[hybrid DFT (HSE06)] Ag1 In1 Se1 Te1 [Cc]: calculated least direct gap = 0.92 eV, calculated band gap with spin-orbit coupling = 0.78 eV